Calculated properties

the reactant complex of the gas-phase abstraction Rh(EtCp)(cod) + H → Rh(cyclo[C(CH2CH2)CHCHCHCH])(cod) + H2, doublet; cod: 1,5-cyclooctadiene
functional: r²SCAN-D4//ωB97X-D3(BJ)
remark: not checked against measurements
enthalpy at 298 K relative to the separated reactants: -78.7 kJ/mol

Al3 Ni2 (P-3m1, no. 164), vacancy-mediated Ge diffusion, substitutional on the Al site, paired with V_Al
functional: DFT-r2SCAN
Bader charge of Ge (in the lowest state): -0.37 e
magnetic moment of Ge (in the lowest state): 0 μB
relaxation volume (in the lowest state): -5.7 Å³
shortest Ge-Ni distance (in the lowest state): 2.40 Å
shortest Ge-Al distance (in the lowest state): 2.72 Å

aqueous [Ni(C6H18N4)(H2O)2]²⁺ ion, octahedral, triplet, ligand bound by 4 amine N; ligand, in any protonation state: triethylenetetramine
functional: B3LYP-D4/C-PCM with no outer waters
highest harmonic wavenumber: 3828 cm-1

HBr on Br-precovered Mo(321) (7.2 Br/nm²), surface cell area 1.11 nm²
functional: optB88-vdW//rev-vdW-DF2
remark: the same calculation in rev-vdW-DF2 missed its lab check on clean surfaces
adsorption energy (negative if bound): -0.31 eV
change in adsorption energy from the clean surface (positive if weaker): 0.29 eV